Simulation summary

[r2SCAN shifted to the HSE06 gap] Ca2ZnWO6 (C2/m): energy at which direct absorption first reaches 1 per micrometre = 4.66 eV, calculated absorption onset relative to the band gap = 0.12 eV, energy at which direct absorption first reaches 10 per micrometre = 4.93 eV, absorption coefficient at 589 nm from direct transitions = 0.00 per μm, ideal solar conversion efficiency of a 0.5 micron thick PV cell without phonon-assisted absorption = 0.0 %
[r²SCAN] VNi2Pt5 (Pbam): calculated band gap = 0.00 eV